First-principles data

crystal, symmetry, system, theory, remark, result
La2Co2GeSi, P4mm, -, GGA-PBEsol, "doubtful: the average over energy may be far from the value at the Fermi level itself, and can even change the other way", density of states within about 0.4 eV of the Fermi energy 0.723 states/eV per atom; spin polarization near EF 13.36 %
MoVS3Se, #8, -, rev-vdW-DF2, -, density of states within about 0.4 eV of the Fermi energy 0.364 states/eV per atom; spin polarization near EF -18.60 %; largest on-site spin moment 0.618 μB
NiNb4As, #124, "neutral As_{Ni} defect, 24-atom cell", r2SCAN+rVV10, -, density of states within about 0.4 eV of the Fermi energy 0.748 states/eV per atom
Y8GeP3Te4, #166, -, HSE, -, density of states within about 0.4 eV of the Fermi energy 0.274 states/eV per atom
orthorhombic dimolybdenum carbide, -, "Si_{C} defect, 25% Si", LDA+SOC, -, density of states within about 0.4 eV of the Fermi energy 0.648 states/eV per atom
Pd3V, #221, "Mo_{V} defect, 1 in 8", GGA-PBEsol, -, density of states within about 0.4 eV of the Fermi energy 0.991 states/eV per atom; spin polarization near EF 74.87 %; total magnetization of the cell 10.48 μB; largest on-site spin moment 1.474 μB
V3HfO8, #47, -, r²SCAN, -, density of states within about 0.4 eV of the Fermi energy 0.281 states/eV per atom; spin polarization near EF 99.74 %; largest on-site spin moment 0.988 μB
PdPt4CrP, #123, "neutral V_{Pd} defect, 28-atom cell", GGA-PBEsol, -, density of states within about 0.4 eV of the Fermi energy 0.734 states/eV per atom; spin polarization near EF 69.14 %; total magnetization of the cell 12.57 μB; largest on-site spin moment 2.981 μB
Nb10Si7, #162, "Ga_{Si} defect (6-fold site), 1 in 14", GGA-PBEsol, -, density of states within about 0.4 eV of the Fermi energy 0.504 states/eV per atom
Al7Cr, #225, "neutral Al_{Cr} defect, 32-atom cell", GGA-PBEsol, -, density of states within about 0.4 eV of the Fermi energy 0.480 states/eV per atom; spin polarization near EF -3.83 %; total magnetization of the cell 8.747 μB; largest on-site spin moment 2.639 μB
AuLa2Sb4, #115, -, revTPSS, -, density of states within about 0.4 eV of the Fermi energy 0.449 states/eV per atom
Ti8CN4, #115, -, optB88-vdW, -, density of states within about 0.4 eV of the Fermi energy 0.563 states/eV per atom
ZrHfCS, #164, -, r2SCAN+D3(BJ)+SOC, -, density of states within about 0.4 eV of the Fermi energy 0.206 states/eV per atom
SnCuPd2, #123, -, HISS, -, density of states within about 0.4 eV of the Fermi energy 0.337 states/eV per atom
Ga2Cu4MnTi, #123, "W_{Ti} defect, 1 in 4", r²SCAN, -, density of states within about 0.4 eV of the Fermi energy 0.333 states/eV per atom; spin polarization near EF 9.97 %; total magnetization of the cell 17.43 μB; largest on-site spin moment 3.962 μB
AlTa2Zr2C3, #156, "neutral Al_{Ta} defect (site 4 of 4), 48-atom cell", optB88-vdW, -, density of states within about 0.4 eV of the Fermi energy 0.379 states/eV per atom
FeRhCo2N, P2/m, "P substituting for N, 1 in 6", r²SCAN, -, density of states within about 0.4 eV of the Fermi energy 0.662 states/eV per atom; spin polarization near EF -57.04 %; total magnetization of the cell 42.27 μB; largest on-site spin moment 3.218 μB
Ga6Pd4Ca, #187, -, r²SCAN, -, density of states within about 0.4 eV of the Fermi energy 0.336 states/eV per atom
Sr3LaPd4As4, C2/m, -, GGA-PBEsol, doubtful, density of states within about 0.4 eV of the Fermi energy 0.517 states/eV per atom; mixing energy relative to LaPdAs and SrPdAs in the P63/mmc structure -5.194 meV per atom
Pd9Y2La, #123, "Lu_{Y} defect, 1 in 4", OFR2, -, density of states within about 0.4 eV of the Fermi energy 0.530 states/eV per atom
W2Nb2S5Se3, #1, "Te_{Se} defect (site 3 of 3), 1 in 6", vdW-DF, -, density of states within about 0.4 eV of the Fermi energy 0.391 states/eV per atom
CsYbCoS3, Cmcm, -, LDA+SOC, 4f moments left out, density of states within about 0.4 eV of the Fermi energy 0.695 states/eV per atom; largest on-site spin moment 0.527 μB; maximum magnitude of the site-projected orbital moment 0.059 μB
ScZrGa4, Imm2, "Ta substituting for Sc, 25% Ta", HISS, -, density of states within about 0.4 eV of the Fermi energy 0.219 states/eV per atom
SnHf5Sb2, #140, -, GGA-PBEsol, -, density of states within about 0.4 eV of the Fermi energy 0.712 states/eV per atom; Voigt–Reuss–Hill shear modulus 53.90 GPa; polycrystalline Young's modulus (Hill) 141.8 GPa; C11 231.5 GPa; C12 116.5 GPa; C13 67.79 GPa
BiMgBa2O6, #225, "Ca_{Mg} defect, 1 in 4", MVS, -, density of states within about 0.4 eV of the Fermi energy 0.703 states/eV per atom
In8YLa2Ca, #160, -, GGA-PBEsol, -, density of states within about 0.4 eV of the Fermi energy 0.603 states/eV per atom; mixing energy relative to CaY3In8 and CaLa3In8 in the R3m structure 7.501 meV per atom
full-Heusler AlFeCo2, -, "Li_{Co} defect, 12.5% Li", TM, -, density of states within about 0.4 eV of the Fermi energy 0.376 states/eV per atom; spin polarization near EF 13.84 %; total magnetization of the cell 18.27 μB; largest on-site spin moment 2.715 μB
In2Sr6NF, #225, -, r2SCAN+SOC, doubtful, density of states within about 0.4 eV of the Fermi energy 0.611 states/eV per atom
CdPdCa, #62, "neutral V_{Ca} defect, 24-atom cell", r²SCAN, -, density of states within about 0.4 eV of the Fermi energy 0.381 states/eV per atom
La8AsTe4S3, #166, "Br_{S} defect, 1 in 6", r²SCAN, -, density of states within about 0.4 eV of the Fermi energy 0.487 states/eV per atom
GaAg8, #139, "neutral Ga_{Ag} defect (next to 10 Ag and 2 Ga), 27-atom cell", r2SCAN-L, -, density of states within about 0.4 eV of the Fermi energy 0.279 states/eV per atom
ordered Ge1.5Si3.5C, #8, "B_{C} defect (next to 2 Ge and 2 Si), 1 in 6", GFN1-xTB (tight binding), -, density of states within about 0.4 eV of the Fermi energy 0.158 states/eV per atom